{"compound": "K2PbO3", "space_group": "C2/m", "method": "DFT-r2SCAN", "total magnetic moment per atom [μB/atom]": 0.0}
{"compound": "NiZrSe2", "space_group": "P3m1", "method": "DFT-r2SCAN", "total magnetic moment per atom [μB/atom]": 0.0}